First-principles data

Formula & Symmetry & Case & Functional & Surface energy σ [J/m2] \\
\hline
LiPt2Al & I4/mmm & (213) surface & r2SCAN+rVV10 & 1.90 \\